Q: What does DFT-r2SCAN give for InO3Rh perovskite?
A: The main component V_zz of the EFG tensor at In is -9.79 ×10²¹ V/m², the EFG asymmetry (In) is 0.63, the unsigned quadrupole coupling constant (QCC) of In is 183 MHz, the highest NQR transition frequency for In is 29.5 MHz, the main component V_zz of the EFG tensor at Rh is 7.27 ×10²¹ V/m² and the EFG asymmetry (Rh) is 0.50.

Q: What does DFT-r2SCAN give for FePt4Zn3 (Pmma)?
A: The main component V_zz of the EFG tensor at Fe is -2.03 ×10²¹ V/m² and the EFG asymmetry (Fe) is 0.38.

Q: What does DFT-r2SCAN give for K2O5Ti2 (C2/m)?
A: The main component V_zz of the EFG tensor at K is -2.46 ×10²¹ V/m², the EFG asymmetry (K) is 0.70, the unsigned quadrupole coupling constant (QCC) of K is 3.59 MHz, the highest NQR transition frequency for K is 1.94 MHz, the main component V_zz of the EFG tensor at Ti is -1.80 ×10²¹ V/m² and the EFG asymmetry (Ti) is 0.06.

Q: What does DFT-r2SCAN give for B2HoRu3 (P6/mmm)?
A: The main component V_zz of the EFG tensor at Ru is -6.79 ×10²¹ V/m², the EFG asymmetry (Ru) is 0.76, the unsigned quadrupole coupling constant (QCC) of Ru is 75.6 MHz, the highest NQR transition frequency for Ru is 20.8 MHz, the main component V_zz of the EFG tensor at B is -0.18 ×10²¹ V/m² and the EFG asymmetry (B) is 0.00.

Q: What does r²SCAN+U give for FeLaO6SnZn (Pc)?
A: The main component V_zz of the EFG tensor at La is -12.5 ×10²¹ V/m², the EFG asymmetry (La) is 0.95, the unsigned quadrupole coupling constant (QCC) of La is 62.1 MHz, the highest NQR transition frequency for La is 12.0 MHz, the main component V_zz of the EFG tensor at Zn is 9.35 ×10²¹ V/m² and the EFG asymmetry (Zn) is 0.63.

Task: estimate the DFT-r2SCAN result for Au5Cu4Fe (P4/mmm).
Answer: main component V_zz of the EFG tensor at Fe 7.04 ×10²¹ V/m² and EFG asymmetry (Fe) 0.00

Task: estimate the r²SCAN+U result for CrGdO6V (Cc).
Answer: main component V_zz of the EFG tensor at Gd -8.02 ×10²¹ V/m², EFG asymmetry (Gd) 0.96, unsigned quadrupole coupling constant (QCC) of Gd 246 MHz, highest NQR transition frequency for Gd 141 MHz, main component V_zz of the EFG tensor at Cr -7.57 ×10²¹ V/m² and EFG asymmetry (Cr) 0.13

Q: What does r²SCAN+rVV10 give for PS4V (P-1)?
A: The main component V_zz of the EFG tensor at V is -6.04 ×10²¹ V/m², the EFG asymmetry (V) is 0.31, the unsigned quadrupole coupling constant (QCC) of V is 7.59 MHz, the highest NQR transition frequency for V is 1.61 MHz, the main component V_zz of the EFG tensor at P is -2.16 ×10²¹ V/m² and the EFG asymmetry (P) is 0.36.

Task: estimate the DFT-r2SCAN result for LiDyGe (P-62m).
Answer: main component V_zz of the EFG tensor at Li 0.05 ×10²¹ V/m², EFG asymmetry (Li) 0.22, unsigned quadrupole coupling constant (QCC) of Li 0.046 MHz and highest NQR transition frequency for Li 0.023 MHz

Task: estimate the DFT-r2SCAN result for Li3InU3Se8 (R-3m).
Answer: main component V_zz of the EFG tensor at Li 0.03 ×10²¹ V/m², main component V_zz of the EFG tensor at In -1.14 ×10²¹ V/m², EFG asymmetry (In) 0.00, unsigned quadrupole coupling constant (QCC) of In 21.4 MHz and highest NQR transition frequency for In 3.56 MHz

Task: estimate the DFT-r2SCAN result for GaNi4Y4 (C2/m).
Answer: main component V_zz of the EFG tensor at Ga 5.51 ×10²¹ V/m², EFG asymmetry (Ga) 0.73, unsigned quadrupole coupling constant (QCC) of Ga 22.8 MHz and highest NQR transition frequency for Ga 12.4 MHz

Q: What does DFT-r2SCAN give for Ge3MnY2 (Pmm2)?
A: The main component V_zz of the EFG tensor at Mn is 3.86 ×10²¹ V/m², the EFG asymmetry (Mn) is 0.17, the unsigned quadrupole coupling constant (QCC) of Mn is 30.8 MHz and the highest NQR transition frequency for Mn is 9.20 MHz.

Task: estimate the DFT-r2SCAN result for ScRh2Sn (I4/mmm).
Answer: main component V_zz of the EFG tensor at Sc -0.58 ×10²¹ V/m², EFG asymmetry (Sc) 0.00, unsigned quadrupole coupling constant (QCC) of Sc 3.09 MHz, highest NQR transition frequency for Sc 0.663 MHz, main component V_zz of the EFG tensor at Rh 0.87 ×10²¹ V/m² and EFG asymmetry (Rh) 0.00

Task: estimate the r²SCAN+rVV10 result for C8H7NO4S (P-1).
Answer: main component V_zz of the EFG tensor at N -2.38 ×10²¹ V/m², EFG asymmetry (N) 0.25, unsigned quadrupole coupling constant (QCC) of N 1.18 MHz, highest NQR transition frequency for N 0.956 MHz, main component V_zz of the EFG tensor at S -22.1 ×10²¹ V/m² and EFG asymmetry (S) 0.86

Q: What does DFT-r2SCAN give for InO6ScTl2 (R3)?
A: The main component V_zz of the EFG tensor at Sc is 0.85 ×10²¹ V/m², the EFG asymmetry (Sc) is 0.00, the unsigned quadrupole coupling constant (QCC) of Sc is 4.50 MHz, the highest NQR transition frequency for Sc is 0.964 MHz, the main component V_zz of the EFG tensor at In is 2.03 ×10²¹ V/m² and the EFG asymmetry (In) is 0.00.

Task: estimate the DFT-r2SCAN result for ZrPd8In2 (C2/m).
Answer: main component V_zz of the EFG tensor at Zr 0.67 ×10²¹ V/m², EFG asymmetry (Zr) 0.01, unsigned quadrupole coupling constant (QCC) of Zr 2.84 MHz, highest NQR transition frequency for Zr 0.852 MHz, main component V_zz of the EFG tensor at In -4.85 ×10²¹ V/m² and EFG asymmetry (In) 0.34

Q: What does DFT-r2SCAN give for Ti2Zn (Cmcm)?
A: The main component V_zz of the EFG tensor at Zn is -2.32 ×10²¹ V/m², the EFG asymmetry (Zn) is 0.94, the unsigned quadrupole coupling constant (QCC) of Zn is 6.84 MHz and the highest NQR transition frequency for Zn is 1.83 MHz.

Task: estimate the DFT-r2SCAN result for AgSnZr (P63mc).
Answer: main component V_zz of the EFG tensor at Zr -11.1 ×10²¹ V/m², EFG asymmetry (Zr) 0.00, unsigned quadrupole coupling constant (QCC) of Zr 47.1 MHz, highest NQR transition frequency for Zr 14.1 MHz, main component V_zz of the EFG tensor at Ag 0.82 ×10²¹ V/m² and EFG asymmetry (Ag) 0.00

Task: estimate the r²SCAN+rVV10 result for Ce3K3LiS8 (R-3m).
Answer: main component V_zz of the EFG tensor at K -1.58 ×10²¹ V/m², EFG asymmetry (K) 0.53, unsigned quadrupole coupling constant (QCC) of K 2.31 MHz, highest NQR transition frequency for K 1.21 MHz, main component V_zz of the EFG tensor at Li 0.04 ×10²¹ V/m² and EFG asymmetry (Li) 0.00

Task: estimate the DFT-r2SCAN result for Cl2MgO2Sr2 (I4/mmm).
Answer: main component V_zz of the EFG tensor at Sr 0.93 ×10²¹ V/m², EFG asymmetry (Sr) 0.00, unsigned quadrupole coupling constant (QCC) of Sr 6.83 MHz, highest NQR transition frequency for Sr 1.14 MHz, main component V_zz of the EFG tensor at Mg 4.82 ×10²¹ V/m² and EFG asymmetry (Mg) 0.00

Task: estimate the r²SCAN+rVV10 result for Ba4SbAsO (I4mm).
Answer: main component V_zz of the EFG tensor at Sb -5.28 ×10²¹ V/m², EFG asymmetry (Sb) 0.00, unsigned quadrupole coupling constant (QCC) of Sb 69.3 MHz, highest NQR transition frequency for Sb 20.8 MHz, main component V_zz of the EFG tensor at As -3.43 ×10²¹ V/m² and EFG asymmetry (As) 0.00

Task: estimate the DFT-r2SCAN result for CrRhV2 (P4/mmm).
Answer: main component V_zz of the EFG tensor at V 0.35 ×10²¹ V/m², EFG asymmetry (V) 0.00, unsigned quadrupole coupling constant (QCC) of V 0.435 MHz, highest NQR transition frequency for V 0.093 MHz, main component V_zz of the EFG tensor at Cr 2.20 ×10²¹ V/m² and EFG asymmetry (Cr) 0.00

Q: What does DFT-r2SCAN give for Hf3N2 (R-3c)?
A: The main component V_zz of the EFG tensor at Hf is 16.3 ×10²¹ V/m², the EFG asymmetry (Hf) is 0.35, the unsigned quadrupole coupling constant (QCC) of Hf is 1329 MHz, the highest NQR transition frequency for Hf is 281 MHz, the main component V_zz of the EFG tensor at N is -0.89 ×10²¹ V/m² and the EFG asymmetry (N) is 0.00.

Q: What does DFT-r2SCAN give for CrFe2Rh (Pmm2)?
A: The main component V_zz of the EFG tensor at Cr is 1.30 ×10²¹ V/m², the EFG asymmetry (Cr) is 0.93, the unsigned quadrupole coupling constant (QCC) of Cr is 4.72 MHz, the highest NQR transition frequency for Cr is 2.68 MHz, the main component V_zz of the EFG tensor at Rh is 3.34 ×10²¹ V/m² and the EFG asymmetry (Rh) is 0.80.

Q: What does r²SCAN+rVV10 give for Cu3NbTe2Se2 (Cmm2)?
A: The main component V_zz of the EFG tensor at Nb is 1.05 ×10²¹ V/m², the EFG asymmetry (Nb) is 0.43, the unsigned quadrupole coupling constant (QCC) of Nb is 8.15 MHz, the highest NQR transition frequency for Nb is 1.34 MHz, the main component V_zz of the EFG tensor at Te is -9.32 ×10²¹ V/m² and the EFG asymmetry (Te) is 0.05.

Q: What does DFT-r2SCAN give for MnNiRh14 (P4/mmm)?
A: The main component V_zz of the EFG tensor at Mn is -0.75 ×10²¹ V/m², the EFG asymmetry (Mn) is 0.00, the unsigned quadrupole coupling constant (QCC) of Mn is 5.95 MHz, the highest NQR transition frequency for Mn is 1.79 MHz, the main component V_zz of the EFG tensor at Ni is -0.67 ×10²¹ V/m² and the EFG asymmetry (Ni) is 0.00.

Q: What does r²SCAN+rVV10 give for CaH12O12P6Sn (R-3)?
A: The main component V_zz of the EFG tensor at Ca is -0.91 ×10²¹ V/m², the EFG asymmetry (Ca) is 0.00, the unsigned quadrupole coupling constant (QCC) of Ca is 0.893 MHz, the highest NQR transition frequency for Ca is 0.191 MHz, the main component V_zz of the EFG tensor at Sn is -1.47 ×10²¹ V/m² and the EFG asymmetry (Sn) is 0.00.

Q: What does DFT-r2SCAN give for C2GeSbTa4 (P-6m2)?
A: The main component V_zz of the EFG tensor at Ge is -10.3 ×10²¹ V/m², the EFG asymmetry (Ge) is 0.00, the unsigned quadrupole coupling constant (QCC) of Ge is 48.8 MHz, the highest NQR transition frequency for Ge is 8.13 MHz, the main component V_zz of the EFG tensor at C is -0.01 ×10²¹ V/m² and the main component V_zz of the EFG tensor at Sb is -9.16 ×10²¹ V/m².

Q: What does r²SCAN+rVV10 give for C9H10NO12Pr (P-1)?
A: The main component V_zz of the EFG tensor at N is -8.54 ×10²¹ V/m², the EFG asymmetry (N) is 0.27, the unsigned quadrupole coupling constant (QCC) of N is 4.22 MHz and the highest NQR transition frequency for N is 3.45 MHz.

Q: What does DFT-r2SCAN give for SrAu11Zn (C2/m)?
A: The main component V_zz of the EFG tensor at Zn is -6.45 ×10²¹ V/m², the EFG asymmetry (Zn) is 0.52, the unsigned quadrupole coupling constant (QCC) of Zn is 19.0 MHz and the highest NQR transition frequency for Zn is 5.45 MHz.

Q: What does r²SCAN+rVV10 give for Tl3OCl (P63/mmc)?
A: The main component V_zz of the EFG tensor at Tl is -26.7 ×10²¹ V/m², the EFG asymmetry (Tl) is 0.90, the main component V_zz of the EFG tensor at O is -1.55 ×10²¹ V/m², the EFG asymmetry (O) is 0.00, the unsigned quadrupole coupling constant (QCC) of O is 0.960 MHz and the highest NQR transition frequency for O is 0.288 MHz.

Task: estimate the DFT-r2SCAN result for FInO3Se (P21/m).
Answer: main component V_zz of the EFG tensor at In 4.01 ×10²¹ V/m², EFG asymmetry (In) 0.56, unsigned quadrupole coupling constant (QCC) of In 74.8 MHz, highest NQR transition frequency for In 12.1 MHz, main component V_zz of the EFG tensor at Se -34.3 ×10²¹ V/m² and EFG asymmetry (Se) 0.16